Computed values

r²SCAN run on Mo substituting for Al at the Σ3 (112)[1-10] symmetric tilt grain boundary in CsCl-type NiAl, 1.24 solute atoms per nm² (remark: not checked against measurements) finished: E_seg (best site, relative to the matching site in bulk NiAl, negative if bound) = -0.27 eV